Compound & Symmetry & System & Method & Surface energy [J/m²] \\
\hline
Rb$_{3}$Pd$_{4}$F$_{12}$ & Im-3m & (210) facet & r2SCAN+rVV10 & 0.6 \\